Compound; Space group; Method; Result
AgNb(PO4)2; C2/m; DFT-r2SCAN; distance to the next valence band 0.44 eV
CeGaSn2Cl8; P-1; r²SCAN+U; "sizes of spin moments (with spin-orbit coupling, Ce) 0.98 μB; net spin moment (with spin-orbit coupling) 0.99 μB per formula unit"
K3RuH7; Fmm2; r²SCAN shifted to the HSE06 gap; "onset of direct absorption at 1 per μm 5.41 eV; calculated onset above band gap 1.30 eV; onset of direct absorption at 10 per μm 5.72 eV; direct absorption at 589 nm 0.00 per μm; efficiency of an ideal solar cell 0.5 μm thick by direct absorption 0.0 %"
Ti4RhIr; P4/mmm; DFT-r2SCAN; bulk modulus 184 GPa
Cu3ScTe3; R-3; DFT-r2SCAN; "quadrupole coupling size (Cu) 7.78 MHz; highest NQR line (Cu) 4.43 MHz; field gradient Vzz (Te) 7.54 ×10²¹ V/m²; field gradient's asymmetry (Te) 0.10"
ScAuSi; P63mc; DFT-HSE06; calculated band gap with spin-orbit coupling 0.00 eV
In2UBr2Cl4; C2/m; r²SCAN+U; "effective density of valence states at 300 K 3.1e+20 per cm³; distance to the next valence band of its spin 0.01 eV; distance to the valence top of the other spin 0.27 eV"
C2H4LiN5O6; C2/c; r²SCAN+rVV10; "field gradient Vzz (Li) 0.082 ×10²¹ V/m²; field gradient's asymmetry (Li) 0.64; quadrupole coupling size (Li) 0.080 MHz; highest NQR line (Li) 0.042 MHz; field gradient Vzz (C) 1.39 ×10²¹ V/m²; field gradient's asymmetry (C) 0.09"